DFT results

BrClI2Rb2 (space group No. 8), +2.25% [001]/[010] shear strain | DFT (LDA) | strain energy Es: 0.791 meV atom⁻¹ | shear stress σs: 0.275 GPa
Bi4O4Se3 (space group No. 38), -2.4% isotropic strain within the (010) plane | SevenNet-0 (machine-learned potential) | strain energy Es: 7.322 meV atom⁻¹ | average in-plane stress (σxx + σyy)/2 (tensile > 0): -2.463 GPa
W (space group No. 223), +0.5% [110] uniaxial strain | MACE-MPA-0 (machine-learned potential) | strain energy Es: 0.217 meV atom⁻¹ | axial stress under uniaxial loading (tensile positive): 0.858 GPa
Al2As4In4NSb (space group No. 6), ε = +1.5% along [100], all other strain components zero | DFT (PBEsol) | strain energy Es: 1.829 meV atom⁻¹ | axial stress under uniaxial loading (tensile positive): 1.562 GPa
AgBr3Pb (space group No. 6), +2.4% biaxial (001) strain at constant perpendicular cell length | r2SCAN+rVV10 | strain energy Es: 5.449 meV atom⁻¹ | average in-plane stress (σxx + σyy)/2 (tensile > 0): 0.983 GPa
AuCuF6 (space group R-3), +1.5% shear strain between [0001] and [11-20] | DFT (PBEsol) | strain energy Es: 0.246 meV atom⁻¹ | shear stress σs: 0.374 GPa
Al5As2Sb3 (space group I-4m2), -2% biaxial strain in the (001) plane | DFT (r2SCAN) | strain energy Es: 6.895 meV atom⁻¹ | average in-plane stress (σxx + σyy)/2 (tensile > 0): -2.111 GPa
CdMg3S2Te2 (space group No. 6), +1.5% isotropic strain within the (001) plane | DFT (r2SCAN) | strain energy Es: 3.234 meV atom⁻¹ | average in-plane stress (σxx + σyy)/2 (tensile > 0): 1.190 GPa
tetragonal C2Sr (space group No. 139), -4.5% isotropic strain within the (001) plane | PBEsol+D3(BJ) | strain energy Es: 35.27 meV atom⁻¹ | average in-plane stress (σxx + σyy)/2 (tensile > 0): -7.742 GPa
CdO3Sr2 (space group No. 44), +2.4% biaxial (001) strain at constant perpendicular cell length | DFT (r2SCAN) | strain energy Es: 12.00 meV atom⁻¹ | average in-plane stress (σxx + σyy)/2 (tensile > 0): 4.706 GPa
CsF2 (space group No. 139), +5.4% [110]/[001] shear strain | PET-OMAD-S (machine-learned potential) | strain energy Es: 1.939 meV atom⁻¹ | shear stress σs: 0.552 GPa
27R-CSi (space group No. 160), +1.6% isotropic strain within the (0001) plane | GFN1-xTB (tight binding) | strain energy Es: 8.619 meV atom⁻¹ | average in-plane stress (σxx + σyy)/2 (tensile > 0): 7.445 GPa
cinnabar CdTe (space group No. 152), -1.2% isotropic strain within the (10-10) plane | DFT (r2SCAN) | strain energy Es: 2.371 meV atom⁻¹ | average in-plane stress (σxx + σyy)/2 (tensile > 0): -0.921 GPa
Al3P2Sb (space group I-4m2), +2% biaxial strain in the (001) plane, other dimensions held | DFT (PBEsol) | strain energy Es: 9.106 meV atom⁻¹ | average in-plane stress (σxx + σyy)/2 (tensile > 0): 3.058 GPa
CdMg2Te4Zn (space group No. 6), +2.4% isotropic strain within the (001) plane | OFR2 | strain energy Es: 6.581 meV atom⁻¹ | average in-plane stress (σxx + σyy)/2 (tensile > 0): 1.517 GPa
BiBr6Li2Na (space group No. 148), +0.75% isotropic strain within the (0001) plane | r2SCAN+SOC | strain energy Es: 0.405 meV atom⁻¹ | average in-plane stress (σxx + σyy)/2 (tensile > 0): 0.291 GPa
BGaP2 (space group No. 115), -1.6% [100] uniaxial strain | DFT (LDA) | strain energy Es: 2.631 meV atom⁻¹ | axial stress under uniaxial loading (tensile positive): -3.384 GPa
MgO3Zn2 (space group No. 139), +1.5% isotropic strain within the (001) plane | DFT (PBEsol) | strain energy Es: 2.718 meV atom⁻¹ | average in-plane stress (σxx + σyy)/2 (tensile > 0): 3.523 GPa
Be2CdSe2Te4Zn3 (space group No. 5), +1% [100] uniaxial strain | DFT (r2SCAN) | strain energy Es: 0.411 meV atom⁻¹ | axial stress under uniaxial loading (tensile positive): 0.520 GPa
anatase-type O2Zr, -1.2% isotropic strain within the (110) plane | MS-B86bl | strain energy Es: 2.461 meV atom⁻¹ | average in-plane stress (σxx + σyy)/2 (tensile > 0): -2.097 GPa
BiSbSeTe2 (space group No. 10), +1.5% [010] uniaxial strain | BEEF-vdW | strain energy Es: 1.213 meV atom⁻¹ | axial stress under uniaxial loading (tensile positive): 0.748 GPa
CdHg2STe3Zn (space group No. 38), -2.4% biaxial (001) strain at constant perpendicular cell length | DFT (PBEsol) | strain energy Es: 11.75 meV atom⁻¹ | average in-plane stress (σxx + σyy)/2 (tensile > 0): -2.736 GPa
t-Se, -1% isotropic strain within the (0001) plane | PET-OMAD-S+D3(BJ) (machine-learned potential) (remark: doubtful: it relaxed to a cell whose proportions differ from the given one's by over 8%) | strain energy Es: 0.687 meV atom⁻¹ | average in-plane stress (σxx + σyy)/2 (tensile > 0): -0.496 GPa
Ga2InP3 (space group No. 36), +2.4% biaxial (100) strain at constant perpendicular cell length | GFN1-xTB (tight binding) | strain energy Es: 13.69 meV atom⁻¹ | average in-plane stress (σxx + σyy)/2 (tensile > 0): 3.712 GPa